Relaxed structures from a DFT study of interstitial H in Cu2O (Pn-3m)

They can include metastable forms and reference structures, such as a clean host or a free molecule. Learned potentials proposed many of the starting structures, and made any amorphous part.

A periodic cell (Cu80HO40, charge -1), relaxed in HSE06:
121
Lattice="-8.494 4.247 8.494 8.494 -8.494 4.247 8.494 4.247 8.494" pbc="T T T"
O 1.755 -0.994 1.849
H 2.435 -1.141 2.541
O 3.558 -1.406 3.614
Cu 2.13 2.071 4.14
Cu 6.384 -6.27 4.2
Cu 0.027 -0.064 4.164
Cu -2.107 2.079 4.213
Cu 4.307 -4.282 4.307
Cu 4.405 -0.048 4.434
Cu 2.285 -2.345 4.511
O 1.099 0.999 5.212
O -3.23 1.103 5.299
O 5.381 -3.226 5.385
O 5.353 1.217 5.362
Cu 8.507 -6.12 5.914
Cu -2.161 0.007 6.318
Cu 2.137 -0.032 6.332
Cu 0.043 2.076 6.274
Cu 6.425 -4.313 6.414
Cu 4.284 -2.163 6.435
Cu 6.355 0.054 6.374
Cu -4.322 2.138 6.369
Cu 4.265 2.235 6.42
O -0.997 3.161 7.344
O 7.501 -5.428 7.386
O 7.319 -1.16 7.354
O -1.102 -1.058 7.38
O 3.19 -1.057 7.446
O -5.405 3.146 7.457
O 3.192 3.277 7.475
O 7.579 3.394 7.584
Cu 10.573 -2.181 8.442
Cu 8.412 -0.177 8.438
Cu -0.033 0.021 8.419
Cu -2.131 2.145 8.37
Cu 4.213 -4.282 8.526
Cu 8.498 -4.319 8.452
Cu 6.292 -2.18 8.486
Cu 2.119 -2.107 8.505
Cu 4.265 0.035 8.465
Cu 2.116 2.168 8.467
Cu 6.487 2.242 8.525
Cu -4.365 4.227 8.516
O -3.262 1.103 9.366
O 9.516 -3.228 9.526
O 9.503 0.775 9.517
O 1.016 1.101 9.479
O 5.368 1.108 9.47
O 5.252 -3.21 9.6
O 1.046 -3.138 9.584
Cu -2.203 0.07 10.442
Cu 2.099 0.056 10.536
Cu 4.295 2.145 10.549
Cu 6.367 -4.274 10.6
Cu 10.61 -4.224 10.612
Cu 8.433 -2.179 10.593
Cu 12.779 -2.15 10.619
Cu 4.183 -2.116 10.62
Cu -0.042 -2.022 10.569
Cu 10.615 -0.157 10.618
Cu 6.381 0.011 10.565
Cu 8.509 1.949 10.61
Cu -0.025 2.164 10.568
Cu -2.168 4.239 10.612
Cu 2.126 4.256 10.592
Cu 6.456 4.258 10.583
Cu 2.06 -4.214 10.691
Cu -4.065 1.984 10.761
O 3.111 -1.019 11.621
O -1.152 -0.918 11.554
O 7.44 3.117 11.625
O 3.223 3.199 11.617
O 7.35 -1.131 11.654
O 11.743 -1.105 11.721
O -1.068 3.204 11.669
Cu 1.722 -1.837 12.649
Cu -0.066 0.132 12.625
Cu 8.496 -4.257 12.699
Cu 0.036 -3.661 12.697
Cu 6.283 -2.172 12.73
Cu 8.433 -0.069 12.707
Cu 4.206 0.008 12.671
Cu 6.359 2.092 12.684
Cu 2.14 2.163 12.679
Cu -0.046 4.288 12.749
Cu 4.245 4.267 12.712
Cu 12.798 -4.182 12.767
Cu 10.63 -2.145 12.752
Cu -2.097 2.115 12.772
Cu 2.076 6.36 12.785
O 5.29 1.034 13.745
O 1.068 1.099 13.722
O 5.221 -3.221 13.807
O 9.528 -3.195 13.79
O 13.895 -3.126 13.803
O 9.471 0.937 13.851
O 0.96 5.362 13.852
Cu 1.778 -3.418 14.363
Cu 4.152 -2.153 14.842
Cu 8.478 -2.121 14.85
Cu 2.088 -0.026 14.785
Cu 6.36 0.005 14.826
Cu -0.035 2.104 14.795
Cu 4.216 2.089 14.796
Cu 8.449 2.089 14.848
Cu 12.778 -2.132 14.88
Cu 10.576 -0.084 14.911
Cu 2.041 4.26 14.867
Cu 0.018 6.491 14.978
O 3.119 3.117 15.843
O 3.175 -1.027 15.906
O 7.455 -1.01 15.898
O 11.672 -1.124 15.957
Cu 4.148 4.236 16.88
Cu 6.405 -2.03 16.995
Cu 4.262 -0.003 16.984
Cu 8.501 0.04 16.995
Cu 6.355 2.12 16.96
Cu 2.08 6.229 17.032
O 5.351 1.029 18.055
Cu 6.456 0.059 19.18

A periodic cell (Cu80HO40, net moment 1 μB), relaxed in HSE06:
121
Lattice="-8.494 4.247 8.494 8.494 -8.494 4.247 8.494 4.247 8.494" pbc="T T T"
Cu 2.179 -0.003 2.171
O 3.219 -1.085 3.229
Cu 6.361 -6.33 4.242
Cu 4.231 -4.24 4.249
Cu 0.017 -0.013 4.242
Cu 2.126 -2.145 4.257
Cu 4.288 -0.027 4.291
Cu -2.146 2.105 4.27
Cu 2.138 2.09 4.269
O 5.315 -3.204 5.313
O 1.075 1.028 5.328
O -3.22 1.068 5.341
O 5.362 1.012 5.362
Cu 8.527 -6.363 6.41
Cu 6.361 -4.286 6.373
Cu 0.006 -2.124 6.357
Cu 4.27 -2.138 6.387
Cu 6.437 -0.085 6.439
Cu -2.126 0.01 6.37
Cu 2.15 -0.021 6.39
Cu -4.29 2.128 6.401
Cu 0.019 2.103 6.381
Cu 4.281 2.111 6.366
O 7.426 -1.341 7.43
O -1.035 -1.04 7.414
H 7.416 1.063 7.431
O -1.035 3.165 7.45
O 3.22 3.195 7.407
O 7.426 3.467 7.433
O 7.416 -5.341 7.452
O 3.221 -1.07 7.456
O -5.35 3.194 7.466
Cu 8.417 -0.088 8.424
Cu 6.437 2.212 8.425
Cu 4.19 -4.299 8.517
Cu 8.489 -4.283 8.511
Cu 6.329 -2.29 8.531
Cu 2.135 -2.123 8.501
Cu 10.586 -2.13 8.473
Cu 0.019 0.022 8.482
Cu 4.281 0.015 8.498
Cu -2.126 2.115 8.493
Cu 2.15 2.145 8.474
Cu -4.254 4.236 8.516
Cu 0.005 4.249 8.506
O 9.493 1.008 9.501
O -3.22 1.057 9.523
O 1.075 1.097 9.536
O 5.362 1.115 9.501
O 5.234 -3.27 9.624
O 1.054 -3.171 9.554
O 9.547 -3.197 9.556
Cu 2.092 -4.238 10.638
Cu 10.628 -4.246 10.61
Cu -0.005 -2.086 10.599
Cu 4.222 -2.131 10.643
Cu 8.473 -2.13 10.602
Cu 12.684 -2.07 10.592
Cu -2.146 0.02 10.593
Cu 2.138 0.035 10.594
Cu 6.363 0.017 10.585
Cu 10.569 -0.002 10.595
Cu -4.25 2.11 10.62
Cu 0.017 2.139 10.622
Cu 8.494 2.109 10.584
Cu 4.287 2.152 10.573
Cu -2.101 4.23 10.638
Cu 2.126 4.27 10.606
Cu 6.387 4.259 10.595
Cu 6.351 -4.296 10.659
O 3.218 3.21 11.635
O 7.456 3.193 11.646
O 7.401 -1.064 11.651
O -1.078 -1.028 11.658
O 3.198 -1.012 11.67
O 11.637 -1.03 11.684
O -1.038 3.18 11.711
Cu 12.764 -4.231 12.723
Cu 6.368 -2.133 12.734
Cu 10.59 -2.106 12.745
Cu 0.033 -0.006 12.7
Cu 4.279 0.033 12.729
Cu 8.467 -0.01 12.719
Cu 2.178 2.128 12.693
Cu 6.393 2.142 12.719
Cu 4.244 4.262 12.737
Cu 0.047 -4.094 12.778
Cu 2.175 -2.082 12.76
Cu -2.107 2.113 12.763
Cu 0 4.264 12.774
Cu -2.131 6.356 12.772
Cu 2.076 6.374 12.762
O 1.158 1.014 13.734
O 5.337 -3.211 13.808
O 9.536 -3.163 13.816
O 13.809 -3.165 13.797
O 9.535 1.041 13.788
O 5.337 1.09 13.796
O 1.158 -3.136 13.87
O 0.999 5.364 13.857
Cu 2.174 -0.04 14.845
Cu 0.046 1.972 14.827
Cu 4.24 2.136 14.842
Cu 4.278 -2.154 14.876
Cu 8.468 -2.112 14.885
Cu 12.725 -2.129 14.861
Cu 6.368 0.011 14.871
Cu 10.59 -0.016 14.859
Cu 2.081 4.264 14.856
Cu -0.076 6.461 14.934
O 3.197 -1.11 15.935
O 11.637 -1.092 15.919
O 3.143 3.179 15.891
O 7.401 -1.058 15.953
Cu 6.351 2.174 16.945
Cu 4.222 0.009 16.962
Cu 8.473 0.009 17.003
Cu 4.204 4.244 16.956
Cu 2.081 6.356 16.996
O 5.234 1.148 17.98
Cu 6.329 0.169 19.074

A periodic cell (Cu80HO40, charge +1), relaxed in HSE06:
121
Lattice="-8.494 4.247 8.494 8.494 -8.494 4.247 8.494 4.247 8.494" pbc="T T T"
Cu 2.101 -0.009 2.113
O 3.174 -1.067 3.168
Cu 6.369 -6.329 4.188
Cu 4.246 -4.239 4.228
Cu 2.119 -2.127 4.234
Cu -0.016 -0.016 4.223
Cu 4.263 -0.019 4.213
Cu -2.189 2.091 4.246
Cu 2.117 2.101 4.224
O 5.316 -3.158 5.271
O -3.242 1.026 5.322
O 1.054 1.036 5.283
O 5.362 1.028 5.251
Cu 4.265 -2.095 6.349
Cu 2.133 -0.007 6.349
Cu -0.001 2.099 6.349
Cu 4.272 2.075 6.288
Cu 8.45 -6.383 6.367
Cu 6.365 -4.218 6.352
Cu 0.001 -2.107 6.36
Cu 8.481 -2.122 6.4
Cu -2.134 0.004 6.373
Cu 6.393 -0.006 6.365
Cu -4.271 2.115 6.392
O 3.205 3.148 7.326
O 7.363 -5.335 7.424
O -1.042 -1.034 7.425
O 3.206 -1.045 7.425
O -1.043 3.167 7.427
O 7.376 3.167 7.44
O 7.433 -1.048 7.461
O -5.33 3.182 7.454
Cu 2.17 2.105 8.433
Cu 8.441 -4.28 8.485
Cu 4.251 -4.192 8.542
Cu 2.143 -2.106 8.49
Cu 6.375 -2.106 8.525
Cu 10.586 -2.144 8.502
Cu 0.032 0.024 8.479
Cu 4.263 -0.006 8.516
Cu 8.505 -0.004 8.527
Cu -2.124 2.113 8.481
Cu 6.331 2.105 8.533
Cu -4.251 4.233 8.509
Cu 0.036 4.157 8.539
Cu 8.456 4.23 8.488
O 1.083 -3.181 9.545
O 9.514 -3.217 9.543
O -3.198 1.06 9.541
O 1.106 1.086 9.533
O 5.328 -3.159 9.607
O 5.298 1.035 9.626
O 9.579 1.032 9.598
H 1.619 4.555 10.309
Cu 6.468 4.32 10.52
Cu 3.932 4.358 10.487
Cu 6.38 -4.253 10.64
Cu 10.594 -4.29 10.561
Cu 2.121 -4.242 10.632
Cu 8.498 -2.165 10.647
Cu 0.023 -2.11 10.593
Cu 12.741 -2.122 10.597
Cu -2.113 0.016 10.589
Cu 2.125 0.003 10.622
Cu -4.256 2.117 10.608
Cu 0.022 2.106 10.607
Cu 8.493 2.107 10.622
Cu -2.091 4.235 10.623
Cu 4.24 -2.118 10.659
Cu 10.621 -0.051 10.664
Cu 6.386 -0.033 10.661
Cu 4.128 1.94 10.747
O -1.036 -1.035 11.642
O 3.05 3.214 11.641
O 7.408 3.193 11.638
O 3.157 -1.067 11.709
O 7.456 -1.103 11.717
O 11.673 -1.13 11.732
O -0.998 3.196 11.676
Cu 12.874 -4.165 12.377
Cu 0.003 0.009 12.74
Cu -2.092 2.142 12.718
Cu 2.041 2.142 12.738
Cu 6.345 2.143 12.716
Cu 6.393 -2.158 12.774
Cu 10.702 -2.239 12.843
Cu 2.092 -2.136 12.757
Cu 4.226 -0.002 12.761
Cu 8.506 -0.028 12.763
Cu 0.015 4.269 12.771
Cu 4.103 4.132 12.915
O 13.753 -3.136 13.738
O 1.018 -3.201 13.802
O 5.319 -3.213 13.82
O 1.041 1.055 13.836
O 5.293 1.084 13.794
O 9.549 1.065 13.796
O 1.079 5.35 13.808
O 9.638 -3.345 13.955
Cu 12.871 -1.778 14.77
Cu 6.368 0.025 14.845
Cu 8.53 -2.163 14.933
Cu 4.251 -2.139 14.864
Cu 2.113 -0.014 14.876
Cu 10.607 0.041 14.884
Cu 4.222 2.122 14.873
Cu 2.106 4.255 14.88
Cu -0.015 6.38 14.877
O 3.187 -1.075 15.921
O 7.447 -1.031 15.896
O 3.152 3.172 15.943
O 11.688 -0.984 15.952
Cu 6.401 -2.116 16.951
Cu 10.641 -2.066 17.014
Cu 4.256 0.004 16.958
Cu 8.503 0.021 16.975
Cu 6.386 2.145 16.967
Cu 4.225 4.235 16.994
Cu 2.118 6.355 17.015
O 5.318 1.078 18.016
Cu 6.377 0 19.071

A periodic cell (Cu80HO40, net moment 1 μB), relaxed in HSE06:
121
Lattice="-8.494 4.247 8.494 8.494 -8.494 4.247 8.494 4.247 8.494" pbc="T T T"
Cu 2.113 -0.02 2.133
O 3.124 -1.106 3.214
Cu 6.525 -6.326 4.172
Cu 4.182 -4.299 4.229
Cu 4.227 -0.046 4.227
Cu 2.09 -2.185 4.29
Cu 0.058 -0.036 4.268
O 5.313 -3.238 5.229
O -3.125 1.045 5.285
O 1.142 1.038 5.288
O 5.311 1.009 5.267
Cu 6.388 -4.256 6.324
Cu 4.297 -2.153 6.316
Cu 6.39 -0.005 6.344
Cu -4.217 2.087 6.333
Cu 0.018 2.07 6.297
Cu 4.307 2.109 6.342
Cu 8.529 -6.36 6.369
Cu 0.018 -2.128 6.422
Cu 8.468 -2.13 6.41
Cu -2.081 -0.005 6.378
Cu 2.2 -0.011 6.356
O -1.161 3.073 7.273
O 7.457 -5.286 7.412
O 3.286 -1.057 7.397
O 7.444 -1.023 7.443
O -5.283 3.132 7.405
O 3.32 3.216 7.415
O 7.506 3.195 7.362
O -1.021 -1.033 7.474
Cu -2.189 2.086 8.429
Cu 6.45 2.15 8.446
Cu 6.41 -6.377 8.46
Cu 10.68 -6.358 8.503
Cu 8.501 -4.25 8.519
Cu 4.284 -4.23 8.46
Cu 2.222 -2.091 8.472
Cu 6.372 -2.084 8.487
Cu 4.322 0.025 8.461
Cu 8.516 0.019 8.504
Cu 0.055 0.069 8.486
Cu 2.218 2.233 8.513
Cu -4.273 4.227 8.479
Cu 10.574 -2.138 8.565
O 5.284 -3.124 9.532
O -3.246 1.084 9.54
O 5.385 1.096 9.511
O 1.112 1.168 9.523
O 9.536 -3.218 9.638
O 1.187 -3.139 9.562
O 9.585 1.059 9.568
H 1.003 4.754 10.137
Cu 6.311 -4.268 10.526
Cu 2.961 4.302 10.516
Cu 2.191 -4.255 10.609
Cu 0.088 -2.068 10.566
Cu 4.226 -2.081 10.611
Cu 8.453 -2.132 10.646
Cu -2.138 0.048 10.562
Cu 6.394 0.017 10.605
Cu 2.128 0.063 10.592
Cu -4.303 2.115 10.627
Cu 8.526 2.095 10.648
Cu 0.007 2.173 10.587
Cu -2.187 4.248 10.612
Cu 6.523 4.225 10.632
Cu 10.662 -4.246 10.666
Cu 12.674 -2.085 10.694
Cu 10.555 -0.045 10.674
Cu 4.327 2.021 10.694
O -1.006 -0.986 11.56
O -1.075 3.208 11.649
O 7.401 -1.057 11.702
O 3.15 -1.033 11.666
O 7.477 3.127 11.745
O 11.531 -1.131 11.772
O 3.265 2.993 11.84
Cu 8.217 -4.232 12.58
Cu 2.212 6.314 12.639
Cu 0.056 -4.252 12.704
Cu 12.894 -4.188 12.722
Cu 2.125 -2.116 12.737
Cu 6.285 -2.1 12.729
Cu -0.002 0.013 12.719
Cu -2.127 2.109 12.69
Cu 0.007 4.25 12.703
Cu 4.211 -0.001 12.755
Cu 8.449 -0.002 12.783
Cu 2.097 2.029 12.842
Cu 6.369 2.101 12.788
Cu 4.312 4.13 12.832
Cu 11.005 -2.483 13.063
O 1.114 5.303 13.715
O 1.084 -3.19 13.802
O 5.245 -3.182 13.796
O 14.065 -3.171 13.77
O 9.109 -3.107 13.752
O 5.243 1.083 13.824
O 1.002 1 13.885
O 9.536 1.004 13.87
Cu 12.885 -2.136 14.788
Cu 2.109 4.238 14.844
Cu 0.067 6.372 14.79
Cu 4.235 -2.1 14.883
Cu 8.218 -1.938 14.88
Cu 10.655 -0.051 14.876
Cu 2.12 -0.012 14.932
Cu 6.296 0.101 14.945
Cu 4.193 2.131 14.913
O 11.793 -1.089 15.879
O 3.246 -1.012 15.981
O 3.109 3.176 15.969
O 7.342 -0.883 16.078
Cu 6.337 -2.077 17.037
Cu 6.376 2.193 17.04
Cu 4.188 4.241 17.003
Cu 2.141 6.348 16.977
Cu 4.273 0.075 17.057
Cu 8.534 0.098 17.055
O 5.309 1.158 18.129
Cu 6.409 0.056 19.117

A periodic cell (Cu80HO40, charge +1), relaxed in HSE06:
121
Lattice="-8.494 4.247 8.494 8.494 -8.494 4.247 8.494 4.247 8.494" pbc="T T T"
Cu 2.19 0.015 2.183
O 3.238 -1.051 3.252
Cu 6.362 -6.336 4.241
Cu 4.225 -4.226 4.249
Cu 0.023 0.001 4.25
Cu 2.142 -2.125 4.264
Cu 4.316 -0.005 4.325
Cu -2.149 2.099 4.262
Cu 2.146 2.105 4.275
O 5.32 -3.197 5.318
O 1.082 1.046 5.333
O -3.225 1.051 5.325
O 5.398 1.039 5.407
Cu 8.529 -6.364 6.407
Cu 6.362 -4.282 6.375
Cu 0.011 -2.125 6.357
Cu 4.257 -2.145 6.389
Cu 6.445 -0.074 6.445
Cu -2.129 0.002 6.365
Cu 2.142 -0.019 6.394
Cu -4.279 2.118 6.393
Cu 0.015 2.112 6.385
Cu 4.271 2.132 6.375
O 7.413 -5.34 7.447
O 7.431 -1.282 7.428
O -1.042 -1.05 7.412
H 7.415 1.062 7.433
O 3.199 3.211 7.406
O 7.431 3.405 7.437
O 3.199 -1.088 7.458
O -5.329 3.192 7.462
O -1.042 3.173 7.451
Cu 8.414 -0.072 8.414
Cu 6.445 2.198 8.418
Cu 4.183 -4.319 8.51
Cu 8.479 -4.271 8.499
Cu 6.328 -2.268 8.518
Cu 2.117 -2.144 8.51
Cu 10.596 -2.122 8.469
Cu 0.015 0.011 8.478
Cu 4.271 -0.008 8.489
Cu -2.129 2.121 8.498
Cu 2.142 2.142 8.47
Cu -4.243 4.241 8.519
Cu 0.011 4.249 8.506
O 9.533 -3.177 9.537
O 9.462 1.031 9.466
O -3.224 1.072 9.539
O 1.082 1.078 9.531
O 5.398 1.085 9.457
O 5.24 -3.275 9.593
O 1.039 -3.194 9.574
Cu 4.315 2.128 10.539
Cu 6.349 -4.294 10.649
Cu 2.102 -4.248 10.642
Cu 10.61 -4.227 10.601
Cu -0.015 -2.099 10.612
Cu 4.229 -2.148 10.628
Cu 8.472 -2.123 10.606
Cu 12.677 -2.052 10.601
Cu -2.149 0.025 10.601
Cu 2.146 0.018 10.588
Cu 6.371 0.004 10.589
Cu 10.546 0.02 10.573
Cu -4.248 2.132 10.636
Cu 0.023 2.123 10.614
Cu 8.495 2.125 10.59
Cu -2.096 4.231 10.637
Cu 2.141 4.249 10.599
Cu 6.388 4.26 10.601
O 3.237 3.174 11.612
O 7.411 -1.059 11.666
O -1.08 -1.031 11.663
O 3.206 -1.031 11.661
O 11.619 -0.999 11.674
O -1.034 3.168 11.702
O 7.46 3.203 11.656
Cu 12.751 -4.226 12.722
Cu 6.374 -2.132 12.744
Cu 10.593 -2.095 12.74
Cu 0.034 -0.007 12.704
Cu 4.282 0.021 12.717
Cu 8.483 -0.001 12.728
Cu 2.189 2.108 12.681
Cu 6.398 2.139 12.72
Cu 4.245 4.238 12.722
Cu 0.052 -4.127 12.783
Cu 2.178 -2.089 12.759
Cu -2.106 2.111 12.757
Cu 0.001 4.245 12.768
Cu -2.123 6.367 12.768
Cu 2.052 6.351 12.784
O 1.153 1.02 13.74
O 5.337 -3.204 13.82
O 9.557 -3.173 13.814
O 13.814 -3.173 13.792
O 9.557 1.049 13.791
O 5.337 1.08 13.784
O 1.154 -3.144 13.865
O 0.968 5.339 13.892
Cu 2.178 -0.034 14.846
Cu 0.052 2.004 14.822
Cu 4.251 2.13 14.838
Cu 4.282 -2.144 14.888
Cu 8.483 -2.122 14.876
Cu 12.719 -2.145 14.862
Cu 6.374 0.008 14.861
Cu 10.593 -0.029 14.864
Cu 2.095 4.25 14.86
Cu -0.08 6.442 14.944
O 3.206 -1.093 15.944
O 7.411 -1.064 15.939
O 11.619 -1.124 15.93
O 3.165 3.179 15.896
Cu 4.229 0.024 16.977
Cu 8.472 0 16.999
Cu 6.349 2.171 16.956
Cu 4.216 4.253 16.965
Cu 2.095 6.367 16.992
O 5.241 1.151 18.011
Cu 6.329 0.144 19.087

A periodic cell (Cu80HO40, net moment 1 μB), relaxed in HSE06:
121
Lattice="-8.494 4.247 8.494 8.494 -8.494 4.247 8.494 4.247 8.494" pbc="T T T"
O 1.302 -0.776 2.533
H 2.179 -1.079 2.904
O 3.488 -1.42 3.558
Cu 6.412 -6.276 4.169
Cu 2.103 2.033 4.222
Cu -2.04 2.066 4.181
Cu 4.341 -4.294 4.303
Cu -0.103 -0.06 4.28
Cu 4.391 -0.115 4.424
Cu 2.35 -2.419 4.594
O 1.06 0.973 5.3
O -3.195 1.131 5.284
O 5.419 -3.257 5.401
O 5.351 1.121 5.382
Cu 8.589 -6.229 5.866
Cu -2.147 0.024 6.322
Cu 0.035 2.097 6.329
Cu 6.498 -4.351 6.398
Cu 2.151 -0.039 6.379
Cu 6.413 0.028 6.412
Cu -4.272 2.168 6.364
Cu 4.264 2.177 6.409
Cu 4.35 -2.171 6.457
O 7.596 -5.485 7.332
O -1.124 -1.05 7.416
O 7.468 -1.075 7.438
O -0.995 3.217 7.37
O 3.205 3.254 7.447
O 3.262 -1.047 7.455
O -5.363 3.188 7.45
O 7.555 3.36 7.562
Cu 8.53 -4.346 8.434
Cu -0.035 0.031 8.437
Cu -2.113 2.177 8.383
Cu 4.276 -4.263 8.524
Cu 10.559 -2.161 8.486
Cu 2.163 -2.096 8.488
Cu 6.391 -2.129 8.492
Cu 8.505 -0.017 8.523
Cu 4.316 0.053 8.492
Cu 2.126 2.173 8.467
Cu 6.477 2.248 8.544
Cu -4.347 4.261 8.533
O -3.234 1.12 9.373
O 9.497 -3.225 9.539
O 1.069 -3.132 9.544
O 1.023 1.117 9.486
O 5.385 1.144 9.532
O 5.315 -3.161 9.568
O 9.536 1.038 9.62
Cu -6.635 4.894 9.938
Cu -0.019 -2.013 10.524
Cu -2.176 0.082 10.452
Cu 2.118 0.077 10.53
Cu 6.4 -4.228 10.59
Cu 10.608 -4.234 10.605
Cu 12.769 -2.151 10.596
Cu 4.235 -2.08 10.585
Cu 8.461 -2.141 10.609
Cu 10.643 -0.031 10.642
Cu 6.423 0.078 10.606
Cu -0.019 2.168 10.582
Cu 4.268 2.167 10.592
Cu -2.152 4.246 10.62
Cu 2.133 4.273 10.61
Cu 6.353 4.273 10.605
Cu 2.083 -4.185 10.672
Cu -4.111 2.002 10.717
Cu 8.474 2.135 10.673
O -1.113 -0.925 11.539
O 3.156 -0.998 11.589
O 7.403 -1.057 11.668
O 11.752 -1.069 11.685
O 7.271 3.114 11.694
O -1.073 3.195 11.685
O 3.197 3.212 11.669
Cu 0.065 -3.687 12.584
Cu 1.801 -1.923 12.574
Cu -0.023 0.085 12.639
Cu 8.521 -4.217 12.716
Cu 12.786 -4.18 12.733
Cu 6.322 -2.12 12.733
Cu 10.663 -2.117 12.734
Cu 4.195 -0.007 12.718
Cu 2.127 2.148 12.718
Cu 4.244 4.287 12.737
Cu 8.463 -0.054 12.781
Cu -2.076 2.093 12.79
Cu 6.249 2.069 12.786
Cu -0.036 4.274 12.757
Cu 2.113 6.356 12.798
O 5.262 -3.197 13.799
O 9.571 -3.159 13.791
O 13.883 -3.111 13.753
O 1.072 1.062 13.759
O 0.981 5.357 13.848
O 9.488 0.93 13.938
O 5.237 0.982 13.86
Cu 4.141 -2.195 14.845
Cu 2.088 -0.066 14.814
Cu 0.018 2.114 14.844
Cu 8.501 -2.132 14.875
Cu 12.801 -2.122 14.869
Cu 6.343 -0.044 14.905
Cu 4.177 2.081 14.879
Cu 8.446 2.097 14.904
Cu 2.05 4.259 14.866
Cu 0.01 6.478 14.948
Cu 10.606 -0.1 14.974
O 3.138 -1.107 15.925
O 7.454 -1.067 15.947
O 3.098 3.156 15.901
O 11.73 -1.132 15.993
Cu 4.177 4.251 16.9
Cu 6.397 -2.101 17.027
Cu 4.226 -0.059 16.986
Cu 8.507 0.018 17.002
Cu 6.334 2.106 16.973
Cu 2.111 6.334 17.012
O 5.317 0.998 18.039
Cu 6.429 0.032 19.159

A periodic cell (Cu80HO40, charge -1), relaxed in HSE06:
121
Lattice="-8.494 4.247 8.494 8.494 -8.494 4.247 8.494 4.247 8.494" pbc="T T T"
Cu 2.176 -0.033 2.162
O 3.205 -1.132 3.21
Cu 6.37 -6.333 4.24
Cu 0.016 -0.039 4.229
Cu 4.249 -4.25 4.256
Cu 2.113 -2.176 4.252
Cu 4.264 -0.057 4.257
Cu -2.139 2.105 4.277
Cu 2.133 2.063 4.262
O 5.321 -3.203 5.314
O 1.07 0.999 5.322
O 5.33 0.983 5.31
O -3.213 1.085 5.362
Cu 8.536 -2.318 6.342
Cu 8.533 -6.375 6.413
Cu 6.37 -4.285 6.376
Cu 0.005 -2.125 6.361
Cu 4.3 -2.119 6.393
Cu -2.117 0.017 6.377
Cu 2.164 -0.027 6.387
Cu -4.303 2.137 6.413
Cu 0.028 2.087 6.374
Cu 4.299 2.084 6.355
Cu 6.466 -0.022 6.477
O 7.411 -1.433 7.44
O -1.019 -1.028 7.417
H 7.48 1.062 7.434
O -1.019 3.151 7.447
O 3.249 3.174 7.403
O 7.411 3.557 7.422
O 7.422 -5.354 7.453
O 3.249 -1.051 7.461
O -5.377 3.191 7.473
Cu 8.414 -0.122 8.437
Cu 6.465 2.149 8.388
Cu 4.195 -4.284 8.531
Cu 8.497 -4.297 8.517
Cu 2.156 -2.1 8.498
Cu 10.562 -2.131 8.473
Cu 0.028 0.036 8.49
Cu 4.3 0.04 8.51
Cu -2.117 2.106 8.487
Cu 2.164 2.151 8.478
Cu -4.266 4.224 8.514
Cu 0.005 4.248 8.503
Cu 6.321 -2.339 8.553
O 1.068 -3.146 9.539
O -3.213 1.038 9.501
O 9.528 0.968 9.532
O 1.07 1.124 9.542
O 9.562 -3.225 9.572
O 5.33 1.141 9.553
O 5.216 -3.275 9.673
Cu 10.649 -4.271 10.613
Cu 2.068 -4.24 10.638
Cu 0.003 -2.074 10.593
Cu 8.475 -2.134 10.585
Cu 12.689 -2.086 10.579
Cu -2.14 0.018 10.586
Cu 6.358 0.025 10.585
Cu 10.599 -0.032 10.619
Cu 2.133 0.06 10.602
Cu -4.249 2.079 10.604
Cu 8.496 2.076 10.569
Cu 0.016 2.162 10.635
Cu 4.264 2.181 10.607
Cu -2.101 4.229 10.644
Cu 6.396 4.239 10.573
Cu 2.114 4.3 10.612
Cu 6.352 -4.304 10.679
Cu 4.208 -2.115 10.667
O 7.395 -1.074 11.638
O 7.46 3.172 11.627
O 11.666 -1.06 11.703
O -1.073 -1.017 11.657
O 3.186 -0.987 11.685
O -1.033 3.199 11.73
O 3.205 3.255 11.654
Cu 12.794 -4.252 12.718
Cu 6.366 -2.139 12.725
Cu 0.038 0.003 12.697
Cu 8.455 -0.024 12.712
Cu 4.279 0.05 12.739
Cu 6.393 2.141 12.714
Cu 2.176 2.156 12.701
Cu 0.042 -4.053 12.768
Cu 2.175 -2.075 12.766
Cu 10.593 -2.116 12.751
Cu -2.098 2.131 12.785
Cu 0.002 4.294 12.789
Cu 4.245 4.292 12.754
Cu -2.136 6.345 12.773
O 1.174 1.014 13.726
O 5.34 -3.227 13.795
O 9.515 -3.151 13.816
O 13.815 -3.167 13.797
O 9.514 1.027 13.789
O 5.34 1.103 13.81
O 1.035 5.402 13.826
O 1.174 -3.139 13.878
Cu 2.175 -0.049 14.839
Cu 4.228 2.146 14.844
Cu 4.278 -2.174 14.866
Cu 8.455 -2.1 14.892
Cu 12.743 -2.121 14.855
Cu 6.366 0.015 14.88
Cu 10.593 -0.007 14.854
Cu 2.065 4.284 14.853
Cu -0.081 6.49 14.921
O 3.186 -1.137 15.921
O 11.667 -1.063 15.901
O 3.117 3.179 15.884
O 7.395 -1.05 15.967
Cu 4.207 -0.008 16.938
Cu 6.352 2.181 16.925
Cu 4.191 4.234 16.944
Cu 10.599 -2.092 16.985
Cu 8.475 0.01 17.019
Cu 2.065 6.333 16.998
O 5.215 1.152 17.931
Cu 6.32 0.216 19.051
